With DFT (PBEsol), we obtain for Ga₃InZn in Cm a min. optical phonon freq. at Γ (imag. as negative) of 36.79 cm^-1.

Calculations on Cu6Zn2N in P4/mmm with hybrid DFT (HSE06) yield a volume of 12 Å3/atom.